DFT results

MnSnSb (Fmmm), (010) surface, ending in half a plane of Sb over Sn by r²SCAN => E_surf 0.33 J m-2
Heusler Ni2TaAl(100) surface, terminated by half a plane of Ni, with TaAl beneath by r²SCAN => E_surf 2.85 J m-2
RuSeS(110) surface (P2_13), S-terminated, with Ru2SeS beneath by r²SCAN => E_surf 1.42 J m-2
aluminum titanium nitride (Al2Ti5N3) (R-3m), (01-12)-oriented surface, Al-terminated, with Ti, Ti, N and TiN beneath by r²SCAN => E_surf 1.81 J m-2
AgIn2AsSe2(001) surface (I-4m2), terminated by half a plane of Ag, with Se beneath by r2SCAN+rVV10 => E_surf 0.32 J m-2
SrCu2O2 (I41/amd), (101) surface, ending in half a plane of Cu over SrO by r²SCAN => E_surf 1.04 J m-2
calcium indium oxide (Ca6InO8) (Fm-3m), (111)-oriented surface, terminated by half a plane of Ca, with O beneath by r²SCAN => E_surf 1.55 J m-2
Ga(SO4)F(011) surface (P-1), O-terminated, with S beneath by r²SCAN => E_surf 0.51 J m-2
delta′-SrSiO3(100) surface, O-terminated, with O and Si beneath by r²SCAN => E_surf 0.85 J m-2
magnesium gallium vanadium nitride (Mg2GaVN4) (Pmn2_1), (110)-oriented surface, Ga-terminated, with N beneath by r²SCAN => E_surf 1.40 J m-2
Ba2PdO2F2(103) surface (I4/mmm), terminated by half a plane of O, with F beneath by r²SCAN => E_surf 0.67 J m-2
iron manganese germanide (Fe2MnGe) (P4/mmm), (111)-oriented surface, Fe2MnGe-terminated, with Fe2MnGe beneath by r²SCAN => E_surf 1.75 J m-2
K(H2SO4)(HSO4) (P2_1/c), (001)-oriented surface, H-terminated, with O (out of KO2), half a plane of S2O2, 2 O, H, O, H, O, O, S, KO (out of KO2) and H beneath by r²SCAN => E_surf 0.15 J m-2
Ag6CrSiO8(001) surface (I4_1/amd), terminated by half a plane of Ag, with 4 O beneath by r²SCAN => E_surf 0.83 J m-2
Ni3Pt4Sn intermetallic (I4/mmm), (101)-oriented surface, terminated by half a plane of Ni, with Pt beneath by r²SCAN => E_surf 1.88 J m-2
C14 Laves phase TiFe2 (P63/mmc), (0001) surface, ending in half a plane of Fe over Ti by r²SCAN => E_surf 2.80 J m-2